DFT results

SrMoB2O6 [R-3, rhombohedral] by r2SCAN+U => hole effective mass mh* in the (001) plane 5.5 m_0, hole effective mass along c 6.9 m_0
gallium chromium oxide GaCrO3 [C2/c, monoclinic] by r2SCAN+U => hole effective mass along a direction 15° from [101] 10 m_0, hole effective mass along the b axis 21 m_0, hole effective mass along a direction 18° from [10−1] 30 m_0